Q: What does rev-vdW-DF2 give for the decomposition of adsorbed Mo(NH3)P(PF3)2 to adsorbed MoP(PF3)2 and NH3 over the Mo/N-terminated (001) surface of β-Mo2N (remark: this method puts whole depositions too far uphill; the program warned about an electronic state)?
A: The reaction energy at infinite separation of the adsorbed species is 0.23 eV.

Task: estimate the r²SCAN ΔSCF on r²SCAN+rVV10 geometries result for an F atom (bonded to Mo, and to Hf of the surface; one of 2 alike) of intact adsorbed MoF6 on bare (001) surface of monoclinic HfO2 (surface concentration Γ = 0.95 nm⁻²) (remark: not checked against measurements; the surface is metastable, as it has a lower form; partly dissociated, with a bond stretched by over 18%; at best metastable, as a reacted form is lower; a bond of the surface opens).
Answer: F 1s binding energy shift relative to F bonded to Mo in gas-phase MoF6 -2.21 eV, F 1s binding-energy shift excluding final-state relaxation, relative to F bound to Mo in gaseous MoF6 -1.04 eV and final-state effect on the F 1s core-electron binding energy shift from F bonded to Mo in gaseous MoF6 -1.17 eV

Task: estimate the harmonic transition-state theory on r²SCAN+rVV10//rev-vdW-DF2 result for the reaction Cu(Me-amd)* + H* → Cu* + HMe-amd* on Al-terminated θ-CuAl2(001) precovered with 16.4 H per nm² (1.46 nm² cell, HMe-amd: N,N'-dimethylacetamidine, Me-amd: N,N'-dimethylacetamidinate) (remark: the same calculation in rev-vdW-DF2 missed its lab check on clean surfaces' barriers; the surface itself rearranges; the layer rearranges into a higher form than its reference, and a lower one may exist; an adsorbed state may be short-lived; it may split as it lands; the barrier may be too high, as the path starts above the reactants' lowest state; the search may have missed a lower arrangement of the layer; may include a further rebuilding of the surface; a lower path, on which other bonds change too, may exist; the barrier may be too low, as DFT didn't follow the whole path; DFT didn't follow the whole path; may be too fast, as any rise to the separated fragments isn't counted).
Answer: 200 °C forward rate constant per site at unit coverages, log10(k/s⁻¹) -11.2, 300 °C forward rate constant per site at unit coverages, log10(k/s⁻¹) -6.9 and 400 °C forward rate constant per site at unit coverages, log10(k/s⁻¹) -3.9

Q: What does a mean-field microkinetic model on RPBE//rev-vdW-DF2 (worse than guessing on published processes) give for thermal ALD of MoSi2 on Mo/Si-terminated tetragonal MoSi2(110) from Mo(PF3)6, then Si3H8 (doses: 10 Pa for 2 s then 100 Pa for 10 s, with 5 s purges) (remark: this model missed its lab check; no growth of MoSi2; that may be false, as this functional puts deposition too far uphill)?
A: The net Mo atom uptake per ALD cycle at 100 °C is 0.00 atoms/nm², the net Si atom uptake per ALD cycle at 100 °C is 0.00 atoms/nm², the net Mo atom uptake per ALD cycle at 200 °C is 0.00 atoms/nm², the net Si atom uptake per ALD cycle at 200 °C is 0.00 atoms/nm², the net Mo atom uptake per ALD cycle at 300 °C is 0.00 atoms/nm² and the net Si atom uptake per ALD cycle at 300 °C is 0.00 atoms/nm².

Task: estimate the rev-vdW-DF2 result for the band of the bend of OH bonded to two Al (the highest in wavenumber of 3 such; one mode per cell) at the reacting site before the step O-SiMe3* + AlMe3 → O-AlMe2* + SiMe4 (earlier: SiMe3(NMe2) binds at O-H and loses NMe2 as HNMe2) on hydroxylated α-Al2O3(0001), with 15.3 bridging OH per nm² (1.4 nm² cell) (remark: such values missed their lab check in r2SCAN+rVV10).
Answer: vibrational frequency in the harmonic approximation 946 1/cm

Task: estimate the HISS + one-dimensional multiphonon theory with HSE06 coupling result for Ga(Si)-Zr(Si) in alpha-quartz silica (spin-polarized, total moment 1 μB at charge state 0 and 0 μB at charge state -1) (remark: the pair isn't bound at some charges; from an extrapolated curve; near or past the s-wave limit, so it only shows fast capture; depends on where the coupling is taken; such values missed their lab check badly, and real capture can be far faster).
Answer: direct multiphonon hole capture cross-section at 300 K, charge state -1 2.2e-14 cm²

Task: estimate the LAK on r²SCAN geometries result for a Zn atom (bonded to 4 O; 3.90 Å from the defect) at an O vacancy holding one H (charge +1; as H on metal; the missing O was bonded to 2 Ga and 1 Zn; nearest metals Ga at 1.5 Å, Ga at 2.1 Å, Zn at 2.3 Å, Ga at 3.3 Å and Ga at 3.4 Å) in amorphous gallium-zinc oxide (1:1 Ga:Zn) (remark: such values missed their lab check; a learned potential made the glass).
Answer: ⁶⁷Zn NMR quadrupolar coupling parameter C_Q -22.4 MHz

Task: estimate the r2SCAN result for the Re(C) defect in carbon (Fd-3m, no. 227) (spin-polarized, total moment 2 μB at charge state +1 and 1 μB at charge state 0) (remark: such energies were too low in their lab check).
Answer: photon energy of vertical emission on electron capture at charge +1, if radiative 3.18 eV, vertical excitation energy from the defect level to the CBM, initial charge state 0 3.26 eV, vertical emission energy for radiative hole capture at charge state 0 1.10 eV and E_abs for hole photoemission to the valence band from q = +1 (vertical) 1.18 eV

Task: estimate the r2SCAN result for a free-standing 1.91 nm thick (100) film of OsSi (Pm-3m) (13 atomic layers, both faces Si-terminated) (remark: magnetic here, unlike the bulk, perhaps spuriously; functionals differ widely on its moments; another spin state competes).
Answer: electronic density of states at the Fermi energy, N(EF) 0.297 states/(eV atom)

Task: estimate the HSE06 result for oxygen interstitial near the heterointerface of an amorphous La2O3 film on amorphous SiO2 (1.8 Å into a-La2O3 from interface 1, 4 La neighbours at q = +2, 4 La neighbours at q = -2, EF = E_VBM(a-La2O3), vs. O2 molecules) (remark: one site in one model; the defect moves or rebonds away from this site; not converged with the cell's size; not checked against measurements).
Answer: formation energy, charge state +1 -1.23 eV and formation energy, charge state 0 -0.40 eV

Task: estimate the PBEsol result for Si migration by the interstitial mechanism in rhombohedral LaAlO3 (R-3c) (path: the lowest for long-range travel, charge +4) (remark: rough, as the host's stress is far from linear; depends on the cell's size; a rival form or path lies close; not checked against measurements).
Answer: lowest eigenvalue of the saddle-point elastic dipole tensor relative to the orientation-averaged ground state (positive for lattice expansion) -8.6 eV, ΔP2 (ΔP1 ≤ ΔP2 ≤ ΔP3), principal values of the saddle-point elastic dipole minus the orientation-averaged ground-state dipole, positive = expansive 4.9 eV and largest eigenvalue of ΔPij = Pij(saddle) − ⟨Pij(ground state)⟩ averaged over orientations (positive for lattice expansion) 25.6 eV

Q: What does DD-PBE0 on HSE06 geometries give for the Tc(Ti) defect in rutile titanium dioxide (charge -1, spin 1, about D2h symmetry, nucleus: Ti with 6 O at 1.86 to 2.05 Å, 2.84 Å from the atom with the most spin, mean of 2 alike)?
A: The net unpaired spin inside the atomic Voronoi polyhedron is -0.039 electrons.